hybrid DFT (HSE06) run on MoNiB₂ (space group P2₁/m), (010)-oriented surface, 7.6 Å thick film finished: DOS within ~0.2 eV of EF = 0.270 states/eV per atom
mBEEF run on In₃BAs₂Sb₂ (space group P1), germanium-on-indium substitution (Ge_In) (site 1 of 3), 1 in every 12 substituted (remark: doubtful: it includes the strain energy of another functional's geometry) finished: substitutional energy = 1.19 eV